[DFT-r2SCAN] Ba2ZrTiO6 [P4/mmm], started as P4/mmm (remark: doubtful: it includes the strain energy of another functional's geometry): enthalpy of formation = -3.5 eV atom⁻¹
[LAK] GeGa2Te4 [I-4m2] (remark: doubtful: it includes the strain energy of another functional's geometry): enthalpy of formation = 0.1 eV atom⁻¹
[DFT-PBE] Sr2HfPbO6 [Fm-3m] (remark: doubtful: it includes the strain energy of another functional's geometry): enthalpy of formation = -2.5 eV atom⁻¹
[DFT-PBEsol] AuAgSn3 [C2]: enthalpy of formation = -0.1 eV atom⁻¹
[DFT-PBEsol] W2VSi6 [C2/m]: enthalpy of formation = -0.4 eV atom⁻¹
[DFT-PBEsol] Cs2AuAlI6 [P4/mmm] (remark: doubtful: it includes the strain energy of another functional's geometry): enthalpy of formation = -1.0 eV atom⁻¹
[PET-OMAD-S (machine-learned potential)] Sc3YIn2N6 [C2/m]: enthalpy of formation = -1.2 eV atom⁻¹
[optB88-vdW] Ag9InSn2 [P-6m2]: enthalpy of formation = 0.1 eV atom⁻¹
[DFT-PBEsol] ZrGe3O8 [C222]: enthalpy of formation = -2.1 eV atom⁻¹
[DFT (LDA)] Na2CdF2Cl2 [P4/mmm] (remark: doubtful: it includes the strain energy of another functional's geometry): enthalpy of formation = -2.0 eV atom⁻¹
[vdW-DF-cx] NiCuZn2 [Pmmm]: enthalpy of formation = -0.2 eV atom⁻¹
[revPBE] PbPSe3 [P21/c] (remark: doubtful: it includes the strain energy of another functional's geometry): enthalpy of formation = -0.3 eV atom⁻¹